{"compound": "α-cristobalite SiO2(101) with 4.9 single silanols per nm²", "system": "band of the Si-O stretch of O bonded to Hf and Si (mixed with the Hf-O stretch of O bonded to Hf and Si; one mode per cell) at the reacting site before the step O-HfCl3* + H → O-HfCl2* + HCl (earlier: HfCl4 binds at O-H and loses Cl as HCl), 1.6 nm² cell", "method": "rev-vdW-DF2", "average interatomic distance in the bonds that stretch [Å]": 1.631}